With harmonic transition-state theory on RPBE//rev-vdW-DF2, we obtain for Mo(acac)3(ads) → Mo(CH3C(O)CC(CH3)O)(acac)2(ads) + H(ads) on NH-precovered Mo(110) (6.8 NH/nm²) (1.75 nm² cell, acac: acetylacetonate) (remark: may be too fast, as any rise to the separated fragments isn't counted; the reactant is unbound in this method, so this means little) a log10 of the forward rate constant in s⁻¹ at 200 °C of 11.9, a log10 of the forward rate constant in s⁻¹ at 300 °C of 12.2 and a log10 of the forward rate constant in s⁻¹ at 400 °C of 12.4.
Calculations on the reaction between adsorbed CH and one oxygen adatom giving adsorbed OH and a carbon adatom on the (100) face of rhodium with harmonic transition-state theory on r²SCAN+rVV10//rev-vdW-DF2 (remark: the same calculation in rev-vdW-DF2 missed its lab check on barriers) yield a lg(kf/s⁻¹) at 200 °C, site-normalised, unit coverages of -7.0, a lg(kf/s⁻¹) at 300 °C, site-normalised, unit coverages of -3.6, a lg(kf/s⁻¹) at 400 °C, site-normalised, unit coverages of -1.2 and a base-10 logarithm of the per-site reverse rate constant in s⁻¹ at 300 °C and unit coverages of -5.6.
With harmonic transition-state theory on r²SCAN+rVV10//rev-vdW-DF2, we obtain for HCHO* dissociation to HCO* and H* on Ru(0001) with 1.9 preadsorbed methylcyclopentadienyl groups per nm² (surface cell area 1.59 nm²) (remark: the same calculation in rev-vdW-DF2 missed its lab check on clean surfaces' barriers) a log10 of the forward rate constant in s⁻¹ at 200 °C of 11.2, a log10 of the forward rate constant in s⁻¹ at 300 °C of 11.5 and a log10 of the forward rate constant in s⁻¹ at 400 °C of 11.7.
With harmonic transition-state theory on optB88-vdW//rev-vdW-DF2, we obtain for the reaction Ir(EtCp)(cod)* → Ir(EtCp)* + cod* on Ir(211) precovered with 7.7 CO per nm² (1.82 nm² cell, cod: 1,5-cyclooctadiene) (remark: the same calculation in rev-vdW-DF2 missed its lab check on clean surfaces' barriers; the path may rise further; only an estimate, as no saddle converged; may be too fast, as any rise to the separated fragments isn't counted) a log10 of the forward rate constant in s⁻¹ at 200 °C of -23.1, a log10 of the forward rate constant in s⁻¹ at 300 °C of -16.7, a log10 of the forward rate constant in s⁻¹ at 400 °C of -12.1 and a log10(reaction probability per collision from the gas) at 300 °C, site blocking by the layer ignored of -17.8.
Calculations on the reaction Ru(acac)2(CO)2* → Ru(acac)2(CO)* + CO* on Al/Ru-terminated RuAl(110) (acac: acetylacetonate) with harmonic transition-state theory on optB88-vdW//rev-vdW-DF2 (remark: the same calculation in rev-vdW-DF2 missed its lab check on barriers) yield a log10 of the forward rate constant in s⁻¹ at 200 °C of 9.0, a log10 of the forward rate constant in s⁻¹ at 300 °C of 9.9, a log10 of the forward rate constant in s⁻¹ at 400 °C of 10.5, a base-10 logarithm of the per-site reverse rate constant in s⁻¹ at 300 °C and unit coverages of -2.6 and a log10 of the reaction probability per gas-surface collision at 300 °C of 0.0.